Calculated properties

When chalcopyrite AlAgSe2 (uniaxial strain ε = +0.8% along [110]) is calculated with r2SCAN0, the strong-absorption onset (α = 10 μm⁻¹) is 4.523 eV, the 589 nm reflectivity is 16.39 %, the index of refraction at 589 nm is 2.360, the extinction coefficient k at 589 nm is 0.000, the index of refraction at 193 nm is 2.688 and the extinction coefficient k at 193 nm is 1.310. Measurements on unstrained AlAgSe2 (chalcopyrite, I-42d) find a refractive index of 2.47.
We ran GGA-PBEsol on MoCs2Cl4IBr (space group No. 107) and found that its total magnetic moment per atom is 0.22 μB/atom.